formula	symmetry	system	theory	remark	result
Pd₁₃Te₃	Fd3̄m, cubic	-	r2SCAN+rVV10	-	formation energy per atom -0.23 eV atom⁻¹
KYGeS4	P21	P substituting for S (site 3 of 4), 1 in 16	HISS	-	calculated E_gap (HOMO-LUMO) 1.850 eV; net μ_spin per cell 1 Bohr magnetons; largest on-site spin moment 0.394 Bohr magnetons
CdSn₂O₂Br₂	C2/m, monoclinic	-	HSE06 hybrid DFT	-	electron effective mass 0.43 m_e
SrAu₂Al₂	I4/mmm, tetragonal	-	DFT (PBEsol)	-	average volume per atom 21.0 Å³ per atom
In5Al2Sb7	P1	-	r2SCAN meta-GGA	-	lattice constant a 6.442 Å; lattice parameter b 7.887 Å; unit cell dimension c 10.18 Å
SrBi₂HfO₆	R3, rhombohedral	As incorporated on the Bi sublattice (site 2 of 2), on 1 of 6 sublattice sites	HSE06 hybrid DFT	-	lattice constant a 6.072 Å; unit cell dimension c 16.09 Å; relative variation of the volume per atom 8.046 %
MgCu2SiSe3Te	Cm	(010) surface, 16.3 Å film	PET-OMat-S (machine-learned potential)	-	γ_surf 0.43 J m-2
Mg2MnSe3	Imm2	-	PET-OMat-S+D3(BJ) (machine-learned potential)	not the ground state	formation energy per atom -0.95 eV atom⁻¹